Crystal & Symmetry & Case & Method & Remark & E_form [eV] \\
\hline
CuGaCl2I2 & P1 & neutral missing I atom (site 2 of 2), pure-element reservoirs, 36-atom supercell & r²SCAN & - & 2.29 \\
Y6BiAs2S3 & P-1 & neutral S vacancy (site 2 of 2), 36-atom cell, from the pure elements & vdW-DF3-opt1 & doubtful: it includes the strain energy of another functional's geometry & 4.77 \\
Y4PdGa12 & Im-3m & neutral Ga antisite on the Y site, pure-element reservoirs, 34-atom supercell & HSE & doubtful: it includes the strain energy of another functional's geometry & 3.64 \\
Hf3VC4 & Pm-3m & neutral V vacancy, 32-atom cell, from the pure elements & r²SCAN & - & 5.16 \\
Pd12In3Sb & P4/mmm & neutral missing Pd atom (site 5 of 5), pure-element reservoirs, 32-atom supercell & MACE-MPA-0 (machine-learned potential) & - & 0.92 \\
Ga6Al2As7Sb & Pmm2 & neutral Al vacancy, 32-atom cell, from the pure elements & mBEEF & doubtful: it includes the strain energy of another functional's geometry & 4.35 \\
VWIr2 & P4/mmm & neutral missing W atom, pure-element reservoirs, 32-atom supercell & r²SCAN+D3(BJ)+SOC & doubtful: it includes the strain energy of another functional's geometry & 3.01 \\
ScFeIrRh & F-43m & neutral missing Ir atom, pure-element reservoirs, 32-atom supercell & SevenNet-0 (machine-learned potential) & - & 1.02 \\